Simulation summary

| Compound | Space group | System | Theory | Remark | Result |
|---|---|---|---|---|---|
| MnCoFe2Al8 | No. 123 | 2:2 superlattice | HSE06 | - | density of states within about 0.4 eV of the Fermi level 0.070 states/eV per atom; spin polarisation near the Fermi level -3.21 %; largest spin moment on one atom 1.469 μB |
| Hf2Zr2C2SeS | No. 187 | 3:3 superlattice | HSE06 | - | density of states within about 0.4 eV of the Fermi level 0.176 states/eV per atom |
| VCoSi | No. 194 | - | r2SCAN | - | density of states within about 0.4 eV of the Fermi level 0.963 states/eV per atom |
| MnP-type rhodium germanide | - | - | AM05 | - | density of states within about 0.4 eV of the Fermi level 0.475 states/eV per atom |
| Hf2B | No. 166 | - | PBEsol | - | density of states within about 0.4 eV of the Fermi level 0.569 states/eV per atom |
| CaCo2Ga2 | No. 70 | - | r²SCAN+rVV10 | - | density of states within about 0.4 eV of the Fermi level 0.604 states/eV per atom |
| ordered IrSn0.5Ge0.5 | No. 51 | 1:1 superlattice | WC | - | density of states within about 0.4 eV of the Fermi level 0.407 states/eV per atom |
| CaYSeS | No. 99 | 2:2 superlattice | PBEsol | - | density of states within about 0.4 eV of the Fermi level 0.287 states/eV per atom |
| Sc2Ti2GaGe | No. 129 | 2:2 superlattice | optPBE-vdW | - | density of states within about 0.4 eV of the Fermi level 1.016 states/eV per atom |
| Nb2B3 | Cmcm | - | r²SCAN-L | - | density of states within about 0.4 eV of the Fermi level 0.292 states/eV per atom |
| CrNi3 | P4/mmm | - | r2SCAN | - | density of states within about 0.4 eV of the Fermi level 1.414 states/eV per atom |
| ReMoB2 | No. 119 | 1:1 superlattice | LDA | - | density of states within about 0.4 eV of the Fermi level 0.459 states/eV per atom |
| Pd2AuZn | P4/mmm | - | PBEsol | - | density of states within about 0.4 eV of the Fermi level 0.571 states/eV per atom; shear modulus (Hill average) 39.95 GPa; Young's modulus (Hill average) 111.3 GPa; elastic constant C11 222.0 GPa; elastic constant C12 122.9 GPa; elastic constant C13 173.8 GPa |
| CrFeIr6 | No. 123 | 1:1 superlattice | LDA | - | density of states within about 0.4 eV of the Fermi level 1.018 states/eV per atom; spin polarisation near the Fermi level -2.08 %; largest spin moment on one atom 1.911 μB |
| NiSnBi2 | No. 156 | - | LDA | - | density of states within about 0.4 eV of the Fermi level 0.633 states/eV per atom |
| Cr3Mo3Ge2 | R32 | 1 + 1 superlattice | r²SCAN+rVV10 | - | density of states within about 0.4 eV of the Fermi level 0.631 states/eV per atom |
| Pd3Se | No. 63 | - | r2SCAN | - | density of states within about 0.4 eV of the Fermi level 0.511 states/eV per atom |
| Co2CuAl2 | No. 107 | - | r²SCAN+rVV10 | - | density of states within about 0.4 eV of the Fermi level 0.501 states/eV per atom |
| AsTe | No. 225 | - | r²SCAN+SOC | - | density of states within about 0.4 eV of the Fermi level 0.478 states/eV per atom |
| AgCuAuI2Br2 | No. 5 | 1:1 superlattice | vdW-DF3-opt2 | - | density of states within about 0.4 eV of the Fermi level 0.820 states/eV per atom |
| Sr2Mg4CuAu | No. 38 | 1:1 superlattice | LDA | - | density of states within about 0.4 eV of the Fermi level 0.547 states/eV per atom |
| CoNiAu2Cu2In2 | No. 115 | 1:1 superlattice | HSE06 | not the ground state | density of states within about 0.4 eV of the Fermi level 0.286 states/eV per atom; spin polarisation near the Fermi level -6.91 %; largest spin moment on one atom 2.030 μB |
| CaCoRuSiGe | P4mm | 1 + 1 superlattice | HSE06 | - | density of states within about 0.4 eV of the Fermi level 0.360 states/eV per atom |
| ZrTiIr4Cu2 | No. 123 | 2:2 superlattice | MS-PBEl | doubtful: the average over energy may be far from the value at the Fermi level itself, and can even change the other way | density of states within about 0.4 eV of the Fermi level 0.719 states/eV per atom |